First-principles data

zinc blende gallium arsenide in F4̄3m, tungsten substituting for gallium (W_Ga) by HSE06 hybrid DFT -> most positive thermodynamically stable charge state 1 e
InAl7N8 in Cm, interstitial P, an ordered alloy by HSE06 hybrid DFT (remark: a lower state may be missing; the guest may have taken a host atom's site; this method missed its lab check) -> most positive thermodynamically stable charge state 5 e
wurtzite AlN in P63mc, B on Al's site by DD-RSH-CAM (remark: a further charge may be stable) -> most positive thermodynamically stable charge state 2 e, minimum stable charge q_min 0.00 e
HZO (HfZrO₄) in P1̄, phosphorus substituting for hafnium (P_Hf), ordered phase of the alloy by DD-RSH-CAM (remark: this method missed its lab check) -> most positive thermodynamically stable charge state 1 e, minimum stable charge q_min -1 e
t-zirconia, cobalt in an interstitial position (Coᵢ) by HSE06 hybrid DFT (remark: a lower state may be missing; a further charge may be stable; the carriers may be the host's own; a charge may not be stable; this method missed its lab check) -> most positive thermodynamically stable charge state 7 e
2H-tungsten diselenide in P6₃/mmc, cobalt in an interstitial position (Coᵢ) by DD-RSH-CAM (remark: a lower state may be missing; this method missed its lab check) -> most positive thermodynamically stable charge state 2 e, minimum stable charge q_min 0.00 e
hafnium oxide (HfO₂) in Pca2₁, aluminum in an interstitial position (Alᵢ) by r2SCAN with HSE06 band edges (remark: a lower state may be missing; a further charge may be stable) -> most positive thermodynamically stable charge state 3 e, minimum stable charge q_min -1 e
zinc blende GeSi, strontium substituting for silicon (Sr_Si) by DD-RSH-CAM -> most positive thermodynamically stable charge state 1 e
In3AlAs4 in P-43m, interstitial Ru, an ordered alloy by DD-RSH-CAM (remark: a lower state may be missing; a charge may not be stable; this method missed its lab check) -> most positive thermodynamically stable charge state 2 e
B-tantalum pentoxide, yttrium substituting for tantalum (Y_Ta) by DD-RSH-CAM (remark: a further charge may be stable) -> most positive thermodynamically stable charge state 0.00 e, minimum stable charge q_min -2 e
CuAu-I AlGaAs₂, zinc in an interstitial position (Znᵢ), ordered phase of the alloy by r2SCAN with HSE06 band edges (remark: a further charge may be stable; a lower state may be missing) -> most positive thermodynamically stable charge state 2 e, minimum stable charge q_min 0.00 e
tetragonal lead titanate in P4mm, nickel substituting for lead (Ni_Pb) by r2SCAN with HSE06 band edges (remark: a further charge may be stable; this method missed its lab check) -> most positive thermodynamically stable charge state 1 e, minimum stable charge q_min -1 e
cubic zinc telluride, tin substituting for tellurium (Sn_Te) by DD-RSH-CAM (remark: a charge may not be stable) -> most positive thermodynamically stable charge state 2 e
2H-molybdenum diselenide, silicon in an interstitial position (Siᵢ) by r2SCAN+rVV10 with HSE06 band edges (remark: a lower state may be missing) -> most positive thermodynamically stable charge state 2 e, minimum stable charge q_min -2 e
α-quartz SiO2 in P3221, interstitial N by DD-RSH-CAM (remark: a lower state may be missing; a further charge may be stable; the carriers may be the host's own; a charge may not be stable; this method missed its lab check) -> most positive thermodynamically stable charge state 3 e
B3 aluminum arsenide, cadmium substituting for aluminum (Cd_Al) by r2SCAN with HSE06 band edges (remark: a further charge may be stable; this method missed its lab check) -> most positive thermodynamically stable charge state 0.00 e, minimum stable charge q_min -1 e
anatase titanium dioxide in I4₁/amd, manganese in an interstitial position (Mnᵢ) by r2SCAN with HSE06 band edges (remark: a lower state may be missing; the carriers may be the host's own; a charge may not be stable; a further charge may be stable) -> most positive thermodynamically stable charge state 6 e
Bi3SbTe6 in R-3m, interstitial Al, an ordered alloy by r2SCAN+rVV10 with HSE06 band edges (remark: a lower state may be missing; a further charge may be stable; this method missed its lab check) -> most positive thermodynamically stable charge state 3 e, minimum stable charge q_min 1 e
3R-molybdenum disulfide in R3m, nickel substituting for molybdenum (Ni_Mo) by DD-RSH-CAM (remark: this method missed its lab check) -> most positive thermodynamically stable charge state 0.00 e
indium antimonide-I, carbon substituting for antimony (C_Sb) by DD-RSH-CAM (remark: this method missed its lab check) -> most positive thermodynamically stable charge state 0.00 e, minimum stable charge q_min -1 e
PZT 50/50 (Pb₂ZrTiO₆) in R3m, aluminum substituting for titanium (Al_Ti) by HSE06 hybrid DFT (remark: a lower state may be missing; a further charge may be stable; not checked against measurements) -> most positive thermodynamically stable charge state 1 e, minimum stable charge q_min -1 e
cubic boron arsenide in F4̄3m, tantalum substituting for boron (Ta_B) by HSE06 hybrid DFT (remark: a charge may not be stable) -> most positive thermodynamically stable charge state 2 e, minimum stable charge q_min -2 e
alpha-SnO, Re on Sn's site by DD-RSH-CAM (remark: this method missed its lab check) -> most positive thermodynamically stable charge state 1 e, minimum stable charge q_min 0.00 e
rhombohedral antimony telluride in R3̄m, phosphorus in an interstitial position (Pᵢ) by r2SCAN+rVV10 with HSE06 band edges (remark: a lower state may be missing; this method missed its lab check) -> most positive thermodynamically stable charge state 0.00 e, minimum stable charge q_min -1 e
diamond-cubic germanium in Fd3̄m, substitutional cadmium impurity (Cd_Ge) by DD-RSH-CAM (remark: a further charge may be stable; this method missed its lab check) -> most positive thermodynamically stable charge state 0.00 e
β-Si3N4 in P63/m, In on Si's site by HSE06 hybrid DFT (remark: a lower state may be missing; a further charge may be stable; not checked against measurements) -> most positive thermodynamically stable charge state 0.00 e
GeSi3 in P-4m2, Au on Si's site, an ordered alloy, on the 2g site with 2 Si + 2 Ge neighbours at a mean 2.38 Å by HSE06 hybrid DFT (remark: this method missed its lab check) -> most positive thermodynamically stable charge state 1 e, minimum stable charge q_min -1 e
Ge₄Se₃S in P1̄, aluminum substituting for germanium (Al_Ge), at the 2i position of the ordered alloy, a site surrounded by 1 S and 2 Se atoms at 2.53 Å on average by DD-RSH-CAM (remark: this method missed its lab check) -> most positive thermodynamically stable charge state 1 e, minimum stable charge q_min -1 e
arsenic triselenide (As₂Se₃) in C2/m, tungsten substituting for arsenic (W_As), at the 4i position with 6 Se nearest neighbours at 2.68 Å on average by DD-RSH-CAM (remark: a charge may not be stable; a further charge may be stable; this method missed its lab check) -> most positive thermodynamically stable charge state 3 e, minimum stable charge q_min -4 e
cuprite cuprous oxide, chromium substituting for copper (Cr_Cu) by HSE06 hybrid DFT (remark: this method missed its lab check) -> most positive thermodynamically stable charge state 1 e, minimum stable charge q_min 0.00 e
h-BN in P63/mmc, Ni on B's site by DD-RSH-CAM (remark: a charge may not be stable; this method missed its lab check) -> most positive thermodynamically stable charge state 2 e, minimum stable charge q_min -2 e
WO3 in P21/c, interstitial Si by DD-RSH-CAM (remark: a further charge may be stable; a lower state may be missing; this method missed its lab check) -> most positive thermodynamically stable charge state 4 e, minimum stable charge q_min 0.00 e